clean Cu(111), (cyclopentadienyl)tris(dimethylamido)hafnium adsorbed on a full inhibitor layer of thiophene (bound by thiophene → C4H3S* + ½ H2; 4.7 per nm²), less one molecule per cell,, 1.48 nm² supercell by optB88-vdW//r2SCAN+rVV10 (remark: not checked against measurements; the inhibitors move aside, over an unknown barrier) -> molecular adsorption energy (negative if bound) -0.91 eV
OH-terminated amorphous SiO2 (4.1 OH nm⁻²), reaction O-H* + Ru(EtCp)2 → O-Ru(EtCp)* + EtCpH (Ru(EtCp)2 = bis(ethylcyclopentadienyl)ruthenium) at a full inhibitor layer of (dimethylamino)dimethyl(3,3,3-trifluoropropyl)silane (bound by SiMe2(C2H4CF3)(NMe2) + H* → SiC5H10F3* + C2H7N; 2.1 per nm²), less one molecule per cell,, 1.45 nm² supercell by r2SCAN+rVV10 (remark: not checked against measurements; from a constrained structure, not a true saddle; one patch of a glass that a learned potential made; the slab has a lower form) -> transition-state level, with the zero of energy at the separated reactants 1.40 eV, transition-state energy relative to the adsorbed state 2.56 eV
clean W(110), Mo(C6H6)2 adsorbed on a full inhibitor layer of butanethiol (bound by BuSH → C4H9S* + ½ H2; 6.1 per nm²), less one molecule per cell,, 1.48 nm² supercell by rev-vdW-DF2//r2SCAN+rVV10 (remark: not checked against measurements; a structure isn't fully relaxed; the reference layer relaxed to a lower form) -> molecular adsorption energy (negative if bound) -0.41 eV
OH-terminated amorphous HfO2 (6.7 OH nm⁻²), reaction HfCl4 → HfCl3* + Cl* at a full inhibitor layer of 1,3-dimethylimidazol-2-ylidene (bound by IMe + H* → C5H9N2*; 0.8 per nm²), 1.19 nm² supercell by ωB97M-V//r2SCAN+rVV10 (remark: not checked against measurements; in the adsorbed product the ligand only bridges to the surface; one patch of a glass that a learned potential made) -> reaction energy with the products still adsorbed, referenced to the separated reactants -3.17 eV
TiN(111), with a full layer of NH in the places of the next N, reaction MoF6 → MoF5* + F*, 0.93 nm² cell, gas at 10 Pa by transition-state theory on optB88-vdW//r2SCAN+rVV10 (remark: r2SCAN+rVV10 missed its lab check on sticking probabilities; a structure isn't fully relaxed; crowded by its periodic images; the adsorbed molecule is an ion) -> Arrhenius parameter E_a for the rate constant from the adsorbed state at 250 °C 1.18 eV, lg(k/s⁻¹) for the reaction starting from the adsorbed state, 250 °C -1.7, base-10 logarithm of the per-site forward rate in s⁻¹ at 250 °C, assuming no reverse reaction -1.7
Co native oxide surface model: wurtzite CoO(0001), 5.7 OH/nm², all bridging, reaction Mo(cht)(CO)3 → Mo(cht)(CO)2* + CO (Mo(cht)(CO)3 = tricarbonyl(cycloheptatriene)molybdenum), 1.40 nm² supercell by r2SCAN+rVV10 (remark: not checked against measurements) -> reaction energy with the products still adsorbed, referenced to the separated reactants -0.38 eV, net reaction energy with reactants and products at infinite separation 0.65 eV, overall reaction energy, separated reactants to separated products (annealed surface) -0.10 eV, reaction energy for desorption of the gaseous product 1.02 eV
clean Rh(111), reaction Hf(NMe2)4 → Hf(NMe2)3* + NMe2* (Hf(NMe2)4 = tetrakis(dimethylamido)hafnium) at a full inhibitor layer of butanethiol (bound by BuSH → C4H9S* + ½ H2; 7.0 per nm²), 0.99 nm² surface unit cell, gas-phase pressure of 10 Pa by transition-state theory on r2SCAN+rVV10 (remark: not checked against measurements; a structure isn't fully relaxed; a surface atom is drawn up, over an unknown barrier; from a constrained structure, not a true saddle; r2SCAN+rVV10's magnetism here may be an artefact; the final products' energy is unknown; the top may be a constrained point on the way into the layer; with estimated vibrations) -> log₁₀ of the net reaction rate per surface site (s⁻¹) at 150 °C, side reactions ignored -63.7, log₁₀ of the net reaction rate per surface site (s⁻¹) at 250 °C, side reactions ignored -52.8, log₁₀ of the net reaction rate per surface site (s⁻¹) at 350 °C, side reactions ignored -45.4
β-Si3N4(0001) with 6.0 OH and 6.0 NH per nm², carrying the product of O-H* + Mo(MeCp)(CO)2(NO) → O-Mo(CO)2(NO)* + MeCpH, H2 adsorbed, 1.50 nm² supercell by r2SCAN+rVV10 (remark: not checked against measurements; the precursor's own reaction is doubtful; the slab has a lower form) -> molecular adsorption energy (negative if bound) -0.26 eV